Calculated properties

Hf4C3As (P63/mmc); DFT (r2SCAN); mean ε2 over 800–2500 nm (interband only, no Drude term): 22